Simulation summary

compound	symmetry	case	functional	N K-edge E0 (first inflection, FCH) [eV]	photon energy of the first N K-edge NEXAFS peak (FCH) [eV]	absorption cross-section at the first N K-edge peak with a full core hole [Mb]	N K-edge XAS energy at maximum intensity, E_max (FCH) [eV]
Ti4ScN5	No. 71	element: N, hole: whole	r2SCAN, with a whole hole	397.3	398.8	1.386	398.8